Simulation summary

polar orthorhombic (Pca21) ZrO2 with N on 3.12% of the anion sites and compensating vacancies on 1.56% of the O sites, (001) epilayer, biaxial strain ε_∥ = -2%, cell contents Zr32O61N2 / r2SCAN+rVV10 / effective coordination number (ECN) of Zr 6.7 / mean bond distance of Zr to its bonded neighbours 2.131 Å / effective coordination number (ECN) of O 3.4 / mean bond distance of O to its bonded neighbours 2.129 Å / effective coordination number (ECN) of N 3.9 / mean bond distance of N to its bonded neighbours 2.124 Å
CaZrO3 with the perovskite structure, P21/m film in (001) orientation, strained -2% along both in-plane directions / r2SCAN+rVV10 (remark: not checked against measurements) / ECN of Zr 6 / maximum atomic displacement of Zr relative to its ideal position 0.00 Å / maximum atomic displacement of O relative to its ideal position 0.68 Å
monoclinic (P21/c) ZrO2 with Se on 6.25% of the anion sites, Zr32O60Se4 periodic cell, no epitaxial constraint, relaxed lattice / r2SCAN+rVV10 / effective coordination number (ECN) of Zr 6.4 / mean bond distance of Zr to its bonded neighbours 2.158 Å / effective coordination number (ECN) of O 3.4 / mean bond distance of O to its bonded neighbours 2.154 Å / effective coordination number (ECN) of Se 4.3 / mean bond distance of Se to its bonded neighbours 2.715 Å
m-phase ZrO2 with P21/c symmetry, polar-phase (111) in-plane lattice, ε_∥ = 0%, this phase in its lowest-energy epitaxial orientation / r2SCAN+rVV10 (remark: the monoclinic phase is strongly distorted) / effective coordination number (ECN) of Zr 6.2 / mean bond distance of Zr to its bonded neighbours 2.131 Å / effective coordination number (ECN) of O 3.2 / mean bond distance of O to its bonded neighbours 2.135 Å
m-HfO2 (P21/c) with 25 cat.% Zr filling consecutive cation layers one by one along the polar phase's a axis, Hf24Zr8O64 periodic cell, no epitaxial constraint, relaxed lattice / r2SCAN+rVV10 / effective coordination number (ECN) of Zr 6.7 / mean bond distance of Zr to its bonded neighbours 2.139 Å / effective coordination number (ECN) of Hf 6.7 / mean bond distance of Hf to its bonded neighbours 2.127 Å / effective coordination number (ECN) of O 3.4 / mean bond distance of O to its bonded neighbours 2.131 Å
(001)-oriented anatase TiO2/ZrO2 superlattice, alternating 3 and 1 cation planes, zero stress, space group C2 / r2SCAN+rVV10 (remark: not checked against measurements; its symmetry isn't settled) / ECN of Zr 5.7 / maximum atomic displacement of Zr relative to its ideal position 0.00 Å / maximum atomic displacement of O relative to its ideal position 0.20 Å
monoclinic (P21/c) ZrO2 with S on 6.25% of the anion sites, Zr32O60S4 periodic cell, no epitaxial constraint, relaxed lattice / r2SCAN+rVV10 / effective coordination number (ECN) of Zr 6.5 / mean bond distance of Zr to its bonded neighbours 2.159 Å / effective coordination number (ECN) of O 3.4 / mean bond distance of O to its bonded neighbours 2.152 Å / effective coordination number (ECN) of S 3.8 / mean bond distance of S to its bonded neighbours 2.592 Å
ferroelectric orthorhombic phase of HfO2 with 75% Zr on cation sites, the dopants filling neighbouring cation layers perpendicular to [010] one after another, Zr24Hf8O64 periodic cell, no epitaxial constraint, relaxed lattice / r2SCAN+rVV10 / effective coordination number (ECN) of Zr 6.8 / mean bond distance of Zr to its bonded neighbours 2.146 Å / effective coordination number (ECN) of Hf 6.8 / mean bond distance of Hf to its bonded neighbours 2.134 Å / effective coordination number (ECN) of O 3.4 / mean bond distance of O to its bonded neighbours 2.142 Å
Ruddlesden-Popper phase Ba2ZrO4, P42/ncm film in (001) orientation, strained +2% along both in-plane directions / r2SCAN+rVV10 (remark: not checked against measurements) / ECN of Zr 6 / maximum atomic displacement of Zr relative to its ideal position 0.00 Å / maximum atomic displacement of O relative to its ideal position 0.10 Å
Zr-substituted perovskite CaTiO3 (6 Zr on Ti sites per 8 formula units), SG P21, 1 SQS cell, unstressed / r2SCAN+rVV10 (remark: not checked against measurements) / ECN of Zr 6 / maximum atomic displacement of Zr relative to its ideal position 0.03 Å / average Ti–ligand bond length 1.954 Å / smallest nearest-neighbor distance around Ti 1.836 Å / ECN of Ti 5.3 / maximum atomic displacement of Ti relative to its ideal position 0.13 Å
Zr-substituted perovskite SrTiO3 (1 Zr on Ti sites per 4 formula units), epitaxial (111) film, +2% in-plane biaxial strain, P1 symmetry / r2SCAN+rVV10 (remark: not checked against measurements; for one orientation of the dopants) / ECN of Zr 6 / maximum atomic displacement of Zr relative to its ideal position 0.05 Å / average Ti–ligand bond length 1.949 Å / smallest nearest-neighbor distance around Ti 1.847 Å / ECN of Ti 5.4 / maximum atomic displacement of Ti relative to its ideal position 0.18 Å
ferroelectric orthorhombic phase of HfO2 with 50% Zr on cation sites, the dopants filling neighbouring cation layers perpendicular to [010] one after another, Hf16Zr16O64 periodic cell, no epitaxial constraint, relaxed lattice / r2SCAN+rVV10 / effective coordination number (ECN) of Zr 6.8 / mean bond distance of Zr to its bonded neighbours 2.146 Å / effective coordination number (ECN) of Hf 6.8 / mean bond distance of Hf to its bonded neighbours 2.132 Å / effective coordination number (ECN) of O 3.4 / mean bond distance of O to its bonded neighbours 2.138 Å
polar orthorhombic (Pca21) ZrO2 with uncompensated vacancies on 3.12% of the O sites, (111) film at -2% biaxial strain, Zr32O62 cell / r2SCAN+rVV10 / effective coordination number (ECN) of Zr 6.5 / mean bond distance of Zr to its bonded neighbours 2.130 Å / effective coordination number (ECN) of O 3.4 / mean bond distance of O to its bonded neighbours 2.128 Å
monoclinic (P21/c) ZrO2 with N on 3.12% of the anion sites and H on 3.12% of the anion sites, stress-free, Zr32O60N2H2 cell / r2SCAN+rVV10 / effective coordination number (ECN) of Zr 6.7 / mean bond distance of Zr to its bonded neighbours 2.143 Å / effective coordination number (ECN) of O 3.4 / mean bond distance of O to its bonded neighbours 2.143 Å / effective coordination number (ECN) of N 3.9 / mean bond distance of N to its bonded neighbours 2.139 Å
SrZrO3 with the perovskite structure, P21/m film in (001) orientation, strained -2% along both in-plane directions / r2SCAN+rVV10 (remark: not checked against measurements) / ECN of Zr 6 / maximum atomic displacement of Zr relative to its ideal position 0.00 Å / maximum atomic displacement of O relative to its ideal position 0.50 Å
Zr-doped rutile TiO2 (1 Zr replacing Ti in 8 formula units), (110) epi layer, fully strained to SnO2, sp. gr. C1m1 / r2SCAN+rVV10 (remark: not checked against measurements; functionals give different space groups; for one orientation of the dopants) / ECN of Zr 6 / maximum atomic displacement of Zr relative to its ideal position 0.07 Å / maximum atomic displacement of O relative to its ideal position 0.21 Å
anatase cell of 8 TiO2 units with 1 of its titanium atoms replaced by zirconium, epitaxial (101) film, +2% in-plane biaxial strain, P1 symmetry / r2SCAN+rVV10 (remark: not checked against measurements) / ECN of Zr 5.9 / maximum atomic displacement of Zr relative to its ideal position 0.05 Å / maximum atomic displacement of O relative to its ideal position 0.16 Å